| Formula | Symmetry | Functional | Mean atomic volume [Å3/atom] |
|---|---|---|---|
| InOScYb2 | P4/mmm, No. 123 | OFR2 | 19.4 |